We ran r2SCAN on Pd5PtCu2 (space group P4/nmm, No. 129) and found that its largest atomic moment is 0.35 μB, its magnetisation is 0.16 T, its size of the spin polarisation at Fermi level is 48 % and its lead of parallel spins over the best other order is 6 meV per magnetic atom.